{"formula": "Ta2NbSbO10", "sg": "Cm", "case": "neutral O vacancy (V_O) (site 1 of 8), 28-atom cell", "xc": "PBEsol", "mean outward shift of the defect site's first shell of neighbours [Å]": -0.009, "largest shift of a host atom [Å]": 0.443}
{"formula": "LaIr2GeSi", "sg": "I4mm", "case": "neutral Ir vacancy (V_Ir), 25-atom cell, from the pure elements", "xc": "PET-OMat-S (machine-learned potential)", "defect formation energy [eV]": 1.75}